DFT results

Within r2SCAN+U, Y2FeSbO7 in Imma (remark: without LO-TO splitting) is found to have a top zone-centre optical mode of 788 cm-1.